{"formula": "ordered Sc0.5Ga0.5N", "sg": "Cm, no. 8", "case": "-2.25% (001) biaxial strain", "xc": "DFT (LDA)", "maximum distance from Sc to its first-shell neighbors [angstrom]": 2.131, "ε⊥ (normal to the (001) plane) [%]": 1.611}
{"formula": "ScNbN2O", "sg": "Cmmm", "xc": "DFT (PBE)", "maximum distance from Sc to its first-shell neighbors [angstrom]": 1.873}
{"formula": "lutetium lanthanum scandium silicide LuLa4Sc3Si4", "sg": "C2/m, no. 12", "case": "-1% uniaxial deformation along [001]", "xc": "DFT (PBEsol)", "maximum distance from Sc to its first-shell neighbors [angstrom]": 3.052, "average lateral strain [%]": 0.190}
{"formula": "Sc2ZrAs2Se2", "sg": "Pmmm, no. 47", "case": "-1% (001) biaxial strain", "xc": "DFT (LDA)", "maximum distance from Sc to its first-shell neighbors [angstrom]": 2.661, "ε⊥ (normal to the (001) plane) [%]": 0.265}
{"formula": "ScNbVMo", "sg": "Pm", "case": "+0.75% uniaxial strain along [100]", "xc": "DFT (PBE)", "maximum distance from Sc to its first-shell neighbors [angstrom]": 3.522, "average lateral strain [%]": -0.259}
{"formula": "InGaScAlO6", "sg": "Cm, no. 8", "case": "+1.5% (001) biaxial strain", "xc": "DFT (PBE)", "maximum distance from Sc to its first-shell neighbors [angstrom]": 2.306, "ε⊥ (normal to the (001) plane) [%]": -0.876}
{"formula": "ordered Sc0.5In0.5N", "sg": "C2/m, no. 12", "case": "+1.6% uniaxial deformation along [001]", "xc": "DFT (PBE)", "maximum distance from Sc to its first-shell neighbors [angstrom]": 2.353, "average lateral strain [%]": -0.367}
{"formula": "NaLaScNbO6", "sg": "C2/m, no. 12", "case": "+1% uniaxial deformation along [100]", "xc": "DFT (r2SCAN)", "maximum distance from Sc to its first-shell neighbors [angstrom]": 2.122, "average lateral strain [%]": -0.213}
{"formula": "yttrium scandium nitride YSc2N3", "sg": "C2/m, no. 12", "case": "-0.75% uniaxial deformation along [010]", "xc": "DFT (LDA)", "maximum distance from Sc to its first-shell neighbors [angstrom]": 2.292, "average lateral strain [%]": 0.156}
{"formula": "ordered Sc2Hf0.5Zr0.5O5", "sg": "Amm2, no. 38", "case": "-1.5% (001) biaxial strain", "xc": "DFT (PBEsol)", "maximum distance from Sc to its first-shell neighbors [angstrom]": 2.261, "ε⊥ (normal to the (001) plane) [%]": 1.273}
{"formula": "ScVSiGe", "sg": "Pmc2_1, no. 26", "case": "-2.4% (100) biaxial strain", "xc": "DFT (PBEsol)", "maximum distance from Sc to its first-shell neighbors [angstrom]": 2.781, "ε⊥ (normal to the (100) plane) [%]": 2.165}
{"formula": "magnesium scandium germanide MgScGe2", "sg": "Amm2, no. 38", "case": "+1.6% (001) biaxial strain", "xc": "DFT (PBEsol)", "maximum distance from Sc to its first-shell neighbors [angstrom]": 3.002, "ε⊥ (normal to the (001) plane) [%]": -0.701}
{"formula": "Sc3In2N5", "sg": "C2/m", "case": "-0.5% uniaxial strain along [001]", "xc": "DFT (PBEsol)", "maximum distance from Sc to its first-shell neighbors [angstrom]": 2.292, "average lateral strain [%]": 0.108}
{"formula": "ordered YScAl0.5In1.5N4", "sg": "P2, no. 3", "case": "-0.75% uniaxial deformation along [001]", "xc": "DFT (PBE)", "maximum distance from Sc to its first-shell neighbors [angstrom]": 2.353, "average lateral strain [%]": 0.181}
{"formula": "ScInAlN3", "sg": "Imm2", "case": "-0.5% uniaxial strain along [001]", "xc": "DFT (PBEsol)", "maximum distance from Sc to its first-shell neighbors [angstrom]": 2.281, "average lateral strain [%]": 0.119}
{"formula": "gallium scandium nitride GaSc5N6", "sg": "Amm2, no. 38", "case": "-1.5% (001) biaxial strain", "xc": "DFT (r2SCAN)", "maximum distance from Sc to its first-shell neighbors [angstrom]": 2.215, "ε⊥ (normal to the (001) plane) [%]": 1.592}
{"formula": "ordered In0.5Sc0.25Al0.25N", "sg": "Cm, no. 8", "case": "+1% uniaxial deformation along [100]", "xc": "DFT (r2SCAN)", "maximum distance from Sc to its first-shell neighbors [angstrom]": 2.167, "average lateral strain [%]": -0.305}
{"formula": "ordered YSc1.5In0.5N3", "sg": "Cm, no. 8", "case": "-1.2% (001) biaxial strain", "xc": "DFT (PBE)", "maximum distance from Sc to its first-shell neighbors [angstrom]": 2.338, "ε⊥ (normal to the (001) plane) [%]": 0.668}
{"formula": "YSc3Al2N6", "sg": "Cm", "case": "-1% uniaxial strain along [001]", "xc": "DFT (PBE)", "maximum distance from Sc to its first-shell neighbors [angstrom]": 2.395, "average lateral strain [%]": 0.168}
{"formula": "ScTi3C4", "sg": "Cmmm", "xc": "DFT (PBEsol)", "maximum distance from Sc to its first-shell neighbors [angstrom]": 2.236}
{"formula": "wolframite-type ScTaO4", "sg": "P2/c, no. 13", "case": "-4.5% (001) biaxial strain", "xc": "DFT (PBEsol)", "maximum distance from Sc to its first-shell neighbors [angstrom]": 2.088, "ε⊥ (normal to the (001) plane) [%]": 3.749}
{"formula": "BaScInSi2", "sg": "Cmmm", "case": "+1.2% biaxial strain in the (001) plane", "xc": "DFT (PBE)", "maximum distance from Sc to its first-shell neighbors [angstrom]": 2.860, "ε⊥ (normal to the (001) plane) [%]": -1.575}
{"formula": "Sc2InAl2N5", "sg": "C2/m", "case": "+1% biaxial strain in the (010) plane", "xc": "DFT (PBEsol)", "maximum distance from Sc to its first-shell neighbors [angstrom]": 2.388, "ε⊥ (normal to the (010) plane) [%]": -0.434}
{"formula": "Sc-Nb-Sn compound ScNbSn4", "sg": "F222, no. 22", "case": "+1% (010) biaxial strain", "xc": "DFT (PBEsol)", "maximum distance from Sc to its first-shell neighbors [angstrom]": 3.212, "ε⊥ (normal to the (010) plane) [%]": -0.351}
{"formula": "scandium niobium oxide ScNbO4", "sg": "Cmmm, no. 65", "xc": "DFT (PBE)", "maximum distance from Sc to its first-shell neighbors [angstrom]": 2.170}
{"formula": "ordered Sc0.25In0.5Ga0.25N", "sg": "Cm, no. 8", "case": "at 7.5 gigapascals", "xc": "DFT (PBEsol)", "maximum distance from Sc to its first-shell neighbors [angstrom]": 2.102, "(V − V0)/V0 [%]": -4.502}
{"formula": "Sc3GaAl2N6", "sg": "Amm2", "case": "+2.4% biaxial strain in the (100) plane", "xc": "DFT (r2SCAN)", "maximum distance from Sc to its first-shell neighbors [angstrom]": 2.268, "ε⊥ (normal to the (100) plane) [%]": -1.716}
{"formula": "YSc2AlN4", "sg": "Cm", "case": "+2% biaxial strain in the (001) plane", "xc": "DFT (PBEsol)", "maximum distance from Sc to its first-shell neighbors [angstrom]": 2.342, "ε⊥ (normal to the (001) plane) [%]": -1.863}
{"formula": "scandium indium nitride Sc5In2N7", "sg": "C2/m, no. 12", "case": "+0.8% (010) biaxial strain", "xc": "DFT (PBEsol)", "maximum distance from Sc to its first-shell neighbors [angstrom]": 2.288, "ε⊥ (normal to the (010) plane) [%]": -0.398}
{"formula": "scandium indium nitride Sc5InN6", "sg": "C2/m, no. 12", "case": "-1% (100) biaxial strain", "xc": "DFT (PBEsol)", "maximum distance from Sc to its first-shell neighbors [angstrom]": 2.250, "ε⊥ (normal to the (100) plane) [%]": 0.562}
{"formula": "Ge2Sc2S2Te3", "sg": "Cm", "case": "at 1.5 GPa", "xc": "DFT (r2SCAN)", "maximum distance from Sc to its first-shell neighbors [angstrom]": 2.988, "(V − V0)/V0 [%]": -3.368}
{"formula": "yttrium scandium indium nitride YSc6InN8", "sg": "C2/m, no. 12", "case": "at 9 gigapascals", "xc": "DFT (PBE)", "maximum distance from Sc to its first-shell neighbors [angstrom]": 2.296, "(V − V0)/V0 [%]": -4.307}